Compound & Space group & Case & Theory & Remark & Work function [eV] \\
\hline
TaHf$_{2}$Mg$_{3}$N$_{6}$ (100) surface & C2/m & 13.3 Å slab & r2SCAN+SOC & - & 2.14 \\
PdNb$_{3}$ (010) surface & Cmmm & 4.4 Å slab & PBEsol & - & 4.38 \\
Co$_{3}$Rh$_{2}$Ru$_{2}$ (11$\bar{2}$0) surface & R3m & 3.9 Å slab & r²SCAN & doubtful & 4.37 \\
CuCa$_{2}$Ge$_{2}$ (010) surface & C2/m & 6.5 Å slab & PBEsol & - & 3.63 \\
YPd2Sn2 & P4/nmm & (100) surface, 4.4 Å film & HSE06 & - & 4.11 \\
HfYSb (100) surface & P4/nmm & 8.5 Å slab & optB86b-vdW & - & 3.86 \\
In7GaSe8 & - & neutral In vacancy (site 3 of 3) in a sheet, 32-atom cell & r2SCAN+D3(BJ) & doubtful & 5.92 \\
Al$_{9}$NbTi$_{2}$ (001) surface & Immm & 11.5 Å slab & PBEsol & - & 4.45 \\
Sn$_{2}$Pd$_{13}$ (100) surface & P$\bar{1}$ & 9.0 Å slab & LDA & - & 5.03 \\
AgAuMn (100) surface & I4mm & 5.0 Å slab & HSE06 & - & 3.88 \\
Hf$_{3}$SiC (110) surface & Cmcm & 9.7 Å slab & PBEsol & - & 3.58 \\
W$_{2}$Ti$_{2}$C$_{3}$ (110) surface & C2/m & 8.7 Å slab & LDA & - & 3.61 \\
PdPtZrSc (110) surface & F$\bar{4}$3m & 4.6 Å slab & r2SCAN+SOC & - & 3.65 \\
MgSc2Pd4Sn & R-3m & (11-20) surface, 11.4 Å film & vdW-DF2 & - & 4.24 \\
Pd$_{3}$S (100) surface & Cmcm & 3.7 Å slab & PBEsol & - & 4.44 \\
GaPt$_{2}$Mg$_{4}$Si (11$\bar{2}$0) surface & P$\bar{6}$m2 & 8.6 Å slab & PBEsol & - & 4.21 \\